Task: estimate the optB86b-vdW result for MgSb₄Te₇ in P3̄m1, No. 164.
Answer: density 6.14 g/cm³ and energy above competing phases 2 meV/atom

Q: What does r²SCAN give for Ta₄WSi₃ in I4/mcm, No. 140?
A: The density is 13.33 g/cm³, the energy above competing phases is 17 meV/atom, the cohesive energy is 7.29 eV/atom and the states at Fermi level is 0.60 per eV per atom.

Task: estimate the r²SCAN result for Tl₂TiO₃ in Pnma, No. 62.
Answer: density 7.22 g/cm³, energy above competing phases -49 meV/atom and cohesive energy 4.97 eV/atom

Q: What does r²SCAN give for Zr4Cu4Si4As4H in P4mm (no spin)?
A: The density is 6.54 g/cm³, the cohesive energy is 4.73 eV/atom and the states at Fermi level is 0.357 per eV per atom.

Q: What does HSE06 give for Si63C in P-43m (no spin)?
A: The density is 2.34 g/cm³.

Task: estimate the r²SCAN result for Ni₃Pt₇ in C2/m, No. 12.
Answer: density 18.15 g/cm³, energy above competing phases 22 meV/atom, cohesive energy 5.47 eV/atom and states at Fermi level 0.99 per eV per atom

Task: estimate the r2SCAN+rVV10 result for InSb-I.
Answer: density 5.67 g/cm³, energy above competing phases -183 meV/atom and cohesive energy 2.92 eV/atom
As measured, InSb (F-43m) has a density of 5.789 g/cm³ (single crystal, 293 K) and a cohesive energy of 128 kcal/mol, or 2.78 eV per atom (four-coordinate structure).

Q: What does r²SCAN give for Heusler Cu₂ZrAl in Fm3̄m, No. 225?
A: The density is 6.82 g/cm³, the energy above competing phases is 7 meV/atom, the cohesive energy is 4.66 eV/atom and the states at Fermi level is 0.30 per eV per atom.

Q: What does optB86b-vdW give for Na2PdS2 in Cmc21?
A: The density is 3.62 g/cm³ and the energy above competing phases is -27 meV/atom.

Task: estimate the r2SCAN+rVV10 result for Pb15NbTe24 in P1.
Answer: density 7.70 g/cm³ and cohesive energy 3.12 eV/atom

Task: estimate the r²SCAN result for Er₂CuSb₄ in P4̄m2, No. 115.
Answer: density 8.49 g/cm³, energy above competing phases 18 meV/atom and states at Fermi level 0.32 per eV per atom

Q: What does r²SCAN give for TcPdAl2 in P4/mmm?
A: The density is 7.71 g/cm³, the energy above competing phases is -5 meV/atom, the cohesive energy is 5.10 eV/atom and the states at Fermi level is 0.47 per eV per atom.